Simulation summary

[HSE06 on r2SCAN geometries] amorphous In-Ga-O with In:Ga = 3:1, O atom (bonded to 2 In and 2 Ga; to 1 In and 2 Ga without the defect; 3.89 Å from the defect) at interstitial H (charge +1; as a hydroxyl; nearest metals Ga at 2.5 Å, In at 2.5 Å, Ga at 2.7 Å, In at 2.7 Å and Ga at 3.0 Å) (remark: such values missed their lab check; a learned potential made the glass; includes a lasting rearrangement of the glass): ¹⁷O C_Q = -2.01 MHz
[r2SCAN on HSE06 geometries] quartz (silica) in P3₂21, Re_{Si} defect, charge +2, spin 1/2, about C2 symmetry, nucleus: O with 2 Si at 1.58 to 1.63 Å, 4.08 Å from the atom with the most spin, mean of 2 alike (remark: in a test radical the isotropic part was over 25% off the all-electron value): ¹⁷O isotropic hyperfine coupling constant = -0.94 MHz, ¹⁷O anisotropic hfi parameter (A∥ − a)/2 = -0.79 MHz
[r2SCAN molecular dynamics] bare α-Al₂O₃(0001) treated so that O is replaced by 2 F (7.3 per nm²), recoil ejection of AlF from the surface, Al at z_top − 1.30 Å (z_top = highest atom), AlF kicked as one unit along the outward normal with its shared ligands, bonded to the surface via 2 Al-O, 3 Al-F and 1 F-Al, A = 1.37 nm², T = 0 K (remark: not checked against measurements): estimated outward kinetic energy of the ejected AlF₃ after a recoil of 9.348 eV = 0.32 eV, estimated outward kinetic energy of the ejected AlF₃ after a recoil of 10.01 eV = 0.85 eV, estimated outward kinetic energy of the ejected AlF₃ after a recoil of 12.92 eV = 3.19 eV, estimated outward kinetic energy of the ejected AlF₃ after a recoil of 19.57 eV = 7.00 eV
[PBEsol] interstitial N at the coincidence interface of Si-terminated NiSi2(111) with N-terminated TiN(111), area per solute 0.88 nm², supercell with 7:12 surface cells, rotation angle 10.9°, in-plane strains in TiN of -2.8% and -2.8% (remark: the same calculation in r2SCAN missed its lab check; an idealized interface, with no sites tried inside the TiN; the fracture surfaces are metastable; the conductor would break within itself first): change in Griffith work of interfacial separation per solute atom (Rice-Wang, negative if embrittling), solute on the TiN fracture surface = 0.43 eV
[r2SCAN+rVV10] hydroxylated (001) surface of monoclinic HfO₂ with 7.6 bridging OH groups per nm², band of the bend of OH bonded to two Hf (the lower in wavenumber of 2 such; 3 modes per cell) at the reacting site before the step O-H* + O-MoO2Cl* → (O)2MoO2* + HCl (earlier: MoO2Cl2 binds at O-H and loses Cl as HCl), in-plane cell area of 1.1 nm² (remark: such values missed their lab check in r2SCAN+rVV10): harmonic vibrational frequency (intensity-weighted average) = 771 1/cm, harmonic freq. (deuterated, H → D) = 582 1/cm
[harmonic transition-state theory on RPBE//rev-vdW-DF2] reaction SiH₂CH₃* → CH₃* + SiH₂* on Mo/Si-terminated tetragonal MoSi₂(110): decadic logarithm of the forward rate coefficient in s⁻¹ at 200 °C = 0.0, decadic logarithm of the forward rate coefficient in s⁻¹ at 300 °C = 2.3, decadic logarithm of the forward rate coefficient in s⁻¹ at 400 °C = 3.9, log10 of the reverse rate constant in s⁻¹ at 300 °C, per site at unit coverages = 6.3
[r2SCAN+rVV10] isolated H atom on free-standing graphene containing a 21.8° tilt GB composed of five- and seven-membered rings (remark: r2SCAN+rVV10 missed the one such barrier measured; bonds of the sheet break open; the atom probably desorbs more easily than it passes): energy barrier from its landing spot through the sheet to the opposite side = 2.98 eV
[r2SCAN on r2SCAN+rVV10 geometries] clean Rh(111) surface, surface Rh atom (bonded to H and 9 Rh; level with the adsorbate-free surface's top heavy atom; one of 2 alike) beside the adsorbed product of the step NH3 → NH2* + H* (NH3 dissociates at a bond to H), surface coverage 1.01 nm⁻² (remark: the product may have lower forms): Bader atomic charge q(Rh) in the electronic ground state = -0.01 e, Bader charge of Rh with the core hole (hole charge included) = -0.13 e
[r2SCAN molecular dynamics] antimony telluride, Te PKA, tetradymite, 140-atom cell, T = 0 K, lattice relaxed with r2SCAN+rVV10, knock-on atom with 3 Sb neighbours, direction about 3° from pointing straight at one of them, 3° from pointing straight at a bonded neighbour, 53° to the c axis, 0.2 Å miss distance from the Sb atom 3.0 Å ahead: peak displacement of the struck atom (32.6 eV recoil) = 1.56 Å, peak displacement of the struck atom (35.7 eV recoil) = 1.60 Å
[r²SCAN] Al₇BN₈ in Cm, Cd_{Al} defect, ordered-alloy cell, site 4b, N coordination number 4, mean interatomic distance to these N atoms 1.90 Å (remark: this charge state isn't settled): local magnetic moment on the Cd atom in charge state +2, within its PAW sphere = 0.04 μB, local magnetic moment on the Cd atom in charge state 0, within its PAW sphere = 0.07 μB
[r²SCAN] zinc-blende gallium arsenide in F4̄3m, Ti_{Ga} defect, q = -1, 2 unpaired spins: Ti–As distance to the 4 nearest As neighbors = 2.52 Å, Ti–As stretching force constant for the 4 nearest As neighbors = 6.6 eV/Å²
[r²SCAN] amorphous In-Ga-Zn-O (In:Ga:Zn = 1:3:6), O atom (bonded to 1 Ga and 2 Zn; 3.61 Å from the defect) at an O vacancy holding one H (charge +1; as H on metal; the missing O was bonded to 2 Ga and 1 Zn; nearest metals Ga at 1.8 Å, Ga at 1.8 Å, Zn at 2.6 Å, Zn at 3.2 Å and Ga at 3.4 Å) (remark: not checked against measurements; a learned potential made the glass; without the cell's charged background, about 0.2 eV higher per unit of positive charge; with the core hole its sign may differ): initial-state O 1s core-level binding energy shift relative to the O average in the defect-free film = -0.03 eV, O 1s BE shift (initial state only, same atom, defective minus pristine) = 0.15 eV
[harmonic transition-state theory on optB88-vdW//rev-vdW-DF2] reaction SiOCH(CH3)2* → CH3CH(CH3)O* + Si* on Si/Ti-terminated C54-TiSi2(131) (axes a < b < c) (remark: the same calculation in rev-vdW-DF2 missed its lab check on barriers): decadic logarithm of the forward rate coefficient in s⁻¹ at 200 °C = 11.9, decadic logarithm of the forward rate coefficient in s⁻¹ at 300 °C = 12.1, decadic logarithm of the forward rate coefficient in s⁻¹ at 400 °C = 12.2, log10 of the reverse rate constant in s⁻¹ at 300 °C, per site at unit coverages = 7.7
[DD-PBE0 on HSE06 geometries] zincite (zinc oxide), (Ag_{Zn} + Mg_{Zn}) complex, charge +1, spin 1, about C1 symmetry, nucleus: Zn with 4 O at 1.95 to 2.01 Å, 3.41 Å from the atom with the most spin: ⁶⁷Zn electric quadrupole coupling e²qQ/h = 11.4 MHz, spin density integrated over the atom's Voronoi cell = 0.005 electrons
[r²SCAN] amorphous In-Ga-Zn-O (In:Ga:Zn = 1:4:1), O atom (bonded to 2 Ga and 1 Zn at 1.87 to 1.93 Å), defect-free, melt-quenched sample 3 (remark: such values missed their lab check; a learned potential made the glass; the sign means little, as η is near 1): ¹⁷O C_Q = 4.50 MHz, ηQ = 0.91
[r2SCAN+rVV10] a single Co adatom on Ru(0001) with a quarter monolayer of O (remark: not checked against measurements; functionals disagree on its spin; the slab's magnetism may be an artefact; the added element's arrangement is assumed): hopping barrier along the easiest diffusion direction = 0.138 eV